First-principles data

AM05 predicts that monoclinic lanthanum copper oxide (La<sub>3</sub>CuO<sub>6</sub>) in P2/m has a formation energy of -2.73 eV/atom.